Simulation summary

Calculations on RbTl3Se2O8 (P-3m1) with HSE06 yield a calculated E_g (direct) of 4.54 eV, a calculated band gap in the presence of spin-orbit coupling of 4.36 eV and a calculated SOC-corrected minimum direct gap of 4.38 eV.

Calculations on AgMnO3 (P-1) with HSE06 yield a calculated E_g (direct) of 1.05 eV.

With HSE06, we obtain for NpTm2N4 (Pbam) (remark: 4f levels left out) a calculated E_g (direct) of 2.63 eV.

With HSE06, we obtain for V4CaS8 (Cm) a calculated E_g (direct) of 1.05 eV.